Simulation summary

When the reaction O-[C3H9Si]* + Al(iBu)3 → O-Al(iBu)2* + [C3H9Si]iBu (Al(iBu)3 = triisobutylaluminium) at a full inhibitor layer of (dimethylamino)trimethylsilane (bound by SiMe3(NMe2) + H* → SiC3H9* + C2H7N; 2.8 per nm²), less one molecule per cell, on a-SiO2 with a surface OH coverage of 4.1 per nm² (A = 1.45 nm², P = 10 Pa) is calculated with transition-state theory on optB88-vdW//r2SCAN+rVV10 (remark: not checked against measurements; includes a rearrangement of the surface; one patch of a glass that a learned potential made; the slab has a lower form; with estimated vibrations), the log10(r_net / s⁻¹) per site at 150 °C, competing reactions neglected is -17.2, the log10(r_net / s⁻¹) per site at 250 °C, competing reactions neglected is -14.6 and the log10(r_net / s⁻¹) per site at 350 °C, competing reactions neglected is -12.9. When the reaction F* + Hf(NMe2)4 → NMe2* + HfF(NMe2)3 (Hf(NMe2)4 = tetrakis(dimethylamido)hafnium) on TiN(111) capped with a complete F layer in place of the next N layer (A = 0.93 nm², P = 10 Pa) is calculated with transition-state theory on r2SCAN+rVV10 (remark: this method missed its lab check on sticking probabilities; crowded by its periodic images; the product isn't quite the equation's; the saddle may be that of another motion), the log10(r_net / s⁻¹) per site at 150 °C, competing reactions neglected is -16.3, the log10(r_net / s⁻¹) per site at 250 °C, competing reactions neglected is -14.2, the log10(r_net / s⁻¹) per site at 350 °C, competing reactions neglected is -12.8 and the log10(r_net / s⁻¹) per site at 450 °C, competing reactions neglected is -11.7. We ran transition-state theory on optB88-vdW//r2SCAN+rVV10 on the reaction SiH2(NEt2)2 → SiH(NEt2)2* + H* (SiH2(NEt2)2 = bis(diethylamino)silane) at a full inhibitor layer of butanethiol (bound by BuSH → C4H9S* + ½ H2; 6.1 per nm²) on bare W(110) (1.48 nm² cell, gas at 10 Pa) (remark: not checked against measurements; from a constrained structure, not a true saddle; the final products' energy is unknown; the inhibitors move aside, over an unknown barrier; with estimated vibrations) and found that its log10(r_net / s⁻¹) per site at 150 °C, competing reactions neglected is -107.1, its log10(r_net / s⁻¹) per site at 250 °C, competing reactions neglected is -87.3 and its log10(r_net / s⁻¹) per site at 350 °C, competing reactions neglected is -73.8. We ran transition-state theory on r2SCAN+rVV10 on the reaction C7H18NSi* + H2O → SiMe3(NEt2) + OH* at a full inhibitor layer of (diethylamino)trimethylsilane (bound by SiMe3(NEt2) → SiC7H18N* + ½ H2; 1.9 per nm²) on pristine Ru(0001) (A = 1.57 nm², P = 10 Pa) (remark: this method missed its lab check on layers' densities and losses; includes a rearrangement of the surface; other bonds change too; the loss may only thin the layer) and found that its log10(r_net / s⁻¹) per site at 150 °C, competing reactions neglected is -4.3, its log10(r_net / s⁻¹) per site at 250 °C, competing reactions neglected is -3.3, its log10(r_net / s⁻¹) per site at 350 °C, competing reactions neglected is -2.5 and its log10(r_net / s⁻¹) per site at 450 °C, competing reactions neglected is -2.0. When the reaction O-H* + Ru(tmm)(CO)3 → O-Ru(CO)3(tmm·H)* (Ru(tmm)(CO)3 = tricarbonyl(trimethylenemethane)ruthenium) on monoclinic HfO2(001) (aminated, bridging NH2: 3.8 nm⁻², bridging OH: 3.8 nm⁻²) (A = 1.06 nm², P = 10 Pa) is calculated with transition-state theory on rev-vdW-DF2//r2SCAN+rVV10 (remark: this method missed its lab check on sticking probabilities; a lower path may exist; a lower, reacted state exists; crowded by its periodic images; the slab has a lower form; with estimated vibrations), the log10(r_net / s⁻¹) per site at 150 °C, competing reactions neglected is -24.4, the log10(r_net / s⁻¹) per site at 250 °C, competing reactions neglected is -19.7, the log10(r_net / s⁻¹) per site at 350 °C, competing reactions neglected is -16.5 and the log10(r_net / s⁻¹) per site at 450 °C, competing reactions neglected is -14.1. When the reaction [C5H7O2]* + Ru(PhEt)(Et-chd) → [C5H7O2]Ru(PhEt)* + Et-chd (Ru(PhEt)(Et-chd) = (1-ethyl-1,4-cyclohexadiene)(ethylbenzene)ruthenium) at a full inhibitor layer of acetylacetone (enol) (bound by Hacac → C5H7O2* + ½ H2; 2.7 per nm²), less one molecule per cell, on bare Cu(111) (1.48 nm² cell, gas at 10 Pa) is calculated with transition-state theory on optB88-vdW//r2SCAN+rVV10 (remark: not checked against measurements; from a constrained structure, not a true saddle; the constraint may raise the top; the true top may be higher; with estimated vibrations), the log10(r_net / s⁻¹) per site at 150 °C, competing reactions neglected is -2.9, the log10(r_net / s⁻¹) per site at 250 °C, competing reactions neglected is -2.0 and the log10(r_net / s⁻¹) per site at 350 °C, competing reactions neglected is -1.5.